C<sub>10</sub>H<sub>10</sub>Cl<sub>4</sub>MnN<sub>2</sub> (space group C2/c), (20-1) slab, H-terminated, with CH beneath, from the bulk band edges
functional: HSE
ionization potential: 6.01 eV

TeO<sub>2</sub> (space group C2/c), (010) slab, Te-terminated, with 2 O beneath, from the bulk band edges
functional: HSE
ionization potential: 5.81 eV

cation-ordered wurtzite Zn<sub>3</sub>WN<sub>4</sub>, (010) slab, Zn<sub>2</sub>N<sub>2</sub>-terminated, with ZnWN beneath, from the bulk band edges
functional: HSE
ionization potential: 6.18 eV

Ba4HfO6 (space group R-3c), (01-12) surface, ending in O over 2 Ba, O, O, Ba and O, from the bulk band edges
functional: r²SCAN
ionization potential: 2.85 eV

Fe4O5 (space group Cmcm), (001) surface, ending in O over Fe and O, from the bulk band edges
functional: HSE
ionization potential: 5.69 eV

La<sub>4</sub>Ge<sub>3</sub>S<sub>12</sub> (space group R3c), (10-10) slab, S-terminated, with Ge beneath, from the bulk band edges
functional: r²SCAN
ionization potential: 6.23 eV

Ag2ZnAlF7 (space group Imma), (110) surface, ending in half a plane of F over F and F, from the bulk band edges
functional: r²SCAN
ionization potential: 6.93 eV

Ba<sub>2</sub>CaB<sub>6</sub>O<sub>12</sub> (space group R-3c), (10-110) slab, O-terminated, with O and O beneath, from the bulk band edges
functional: r²SCAN
ionization potential: 6.78 eV

Ga<sub>4</sub>GeSb<sub>2</sub>Te (space group I-42m), (001) slab, terminated by a half-occupied layer of Ga, with GeTe beneath, from the bulk band edges
functional: HSE
ionization potential: 4.66 eV

AgMg2InTe4 (space group I-42m), (110) surface, ending in Mg2Te2 over AgInTe2, from the bulk band edges
functional: r2SCAN+rVV10
ionization potential: 5.72 eV

double perovskite LiLa<sub>2</sub>SbO<sub>6</sub>, (010) slab, O-terminated, with O and La beneath, from the bulk band edges
functional: r²SCAN
ionization potential: 6.54 eV

Ba<sub>3</sub>GaS<sub>4</sub>Br (space group Pnma), (010) slab, Ba-terminated, with S beneath, from the bulk band edges
functional: HSE
ionization potential: 4.40 eV

Na(H<sub>3</sub>PO<sub>4</sub>)(HSO<sub>4</sub>) (space group P2<sub>1</sub>), (001) slab, H-terminated, with O, O and P beneath, from the bulk band edges
functional: r2SCAN+rVV10
ionization potential: 7.36 eV

Cu<sub>4</sub>CdZnSn<sub>2</sub>S<sub>8</sub> (space group P-42m), (102) slab, Cu<sub>2</sub>CdSnS<sub>4</sub>-terminated, with S beneath, from the bulk band edges
functional: HSE
ionization potential: 5.89 eV

MgCuAs (space group P4/nmm), (100) slab, MgCuAs-terminated, with MgCuAs beneath, from the bulk band edges
functional: r²SCAN
ionization potential: 4.01 eV

Cu<sub>2</sub>ZrTe<sub>2</sub>Se (space group C2/m), (100) slab, Cu-terminated, with TeSe beneath, from the bulk band edges
functional: HSE
ionization potential: 4.83 eV

quartz-type GaPO<sub>4</sub>, (01-12) slab, O-terminated, with O beneath, from the bulk band edges
functional: r²SCAN
ionization potential: 8.41 eV

Rb<sub>2</sub>CuBr<sub>2</sub>Cl<sub>2</sub> (space group Cmce), (100) slab, Br-terminated, with Rb beneath, from the bulk band edges
functional: HSE
ionization potential: 6.30 eV

Cu2CdSnTe3Se (space group Cm), (001) surface, ending in half a plane of Cu over TeSe, from the bulk band edges
functional: r2SCAN+rVV10
ionization potential: 4.84 eV

bridgmanite (MgSiO<sub>3</sub>), (010) slab, O-terminated, with Si beneath, from the bulk band edges
functional: HSE
ionization potential: 8.80 eV

ZnP<sub>2</sub> (space group Pna2<sub>1</sub>), (110) slab, Zn-terminated, with ZnP<sub>2</sub> beneath, from the bulk band edges
functional: HSE
ionization potential: 5.41 eV

BaPtTeO<sub>6</sub> (space group P312), (0001) slab, terminated by a half-occupied layer of Ba, with 3 O beneath, from the bulk band edges
functional: r²SCAN
ionization potential: 3.32 eV

alpha-Ge<sub>3</sub>N<sub>4</sub>, (11-20) slab, terminated by a half-occupied layer of N, with Ge beneath, from the bulk band edges
functional: HSE
ionization potential: 8.29 eV

BaMo<sub>2</sub>O<sub>2</sub>(P<sub>2</sub>O<sub>7</sub>)<sub>2</sub> (space group P2<sub>1</sub>/c), (010) slab, terminated by a half-occupied layer of O, with a half-occupied layer of O, MoP, O, O, O, O, P, O, O, Ba, O, O, P, O, O, O, O, MoP, 2 O, 2 O and MoP beneath, from the bulk band edges
functional: r2SCAN+U
ionization potential: 7.68 eV